* orthorhombic Nb₂TiVO₈(010) surface (Cmmm, orthorhombic), 10.0 Å film: r2SCAN meta-GGA (remark: doubtful: the cells may differ in a second way, such as a distortion that only some of them made, so their differences needn't come from the stated change) work function φ 4.76 eV
* tetragonal MoPt₄(110) surface (I4/mmm, tetragonal), 7.7 Å film: HSE06 hybrid DFT work function φ 5.10 eV
* orthorhombic Mg₄La₂NiAu(110) surface (Amm2, orthorhombic), 9.7 Å film: MS1 work function φ 3.40 eV
* orthorhombic Y₂GeSb(001) surface (Cmcm, orthorhombic), 6.1 Å film: DFT-LDA work function φ 3.70 eV
* tetragonal Mg₄In₅Ga(110) surface (P4/mmm, tetragonal), 9.1 Å film: HSE12s work function φ 4.03 eV
* HfTi5Ga6 (Immm), (001) surface, 6.0 Å film: HSE06 hybrid DFT work function φ 4.17 eV
* hexagonal CoNi₂InSb(112̄0) surface (P6̄m2, hexagonal), 8.2 Å film: r2SCAN+rVV10 work function φ 4.57 eV
* tetragonal Mn₃Ni₂(101) surface (P4/mmm, tetragonal), 10.8 Å film: DFT (PBEsol) (remark: doubtful) work function φ 4.23 eV
* tetragonal ErTiSi(001) surface (P4/nmm, tetragonal), 7.5 Å film: DFT (PBEsol) work function φ 2.81 eV
* monoclinic Sr₂IrGa₂(010) surface (C2/m, monoclinic), 4.3 Å film: DFT (PBEsol) work function φ 2.18 eV
* monoclinic Pt₇Ag₅(001) surface (C2/m, monoclinic), 20.6 Å film: DFT (PBEsol) work function φ 5.40 eV
* LaGa2Al4 (Cmmm), (100) surface, 8.5 Å film: r2SCAN+SOC work function φ 3.99 eV
* BaIr4In6, (001) film, about 10 Å thick (on the ordered crystal's own axes), with Al for the outermost In: r2SCAN meta-GGA work function φ 3.79 eV
* orthorhombic TiW₂NbO₈(010) surface (Cmm2, orthorhombic), 10.3 Å film: r2SCAN meta-GGA work function φ 4.05 eV
* monoclinic Sr₆GeN₂(010) surface (C2/m, monoclinic), 7.9 Å film: r2SCAN meta-GGA work function φ 2.49 eV
* tetragonal Ta₈Nb(110) surface (I4/mmm, tetragonal), 7.0 Å film: r2SCAN+SOC work function φ 4.89 eV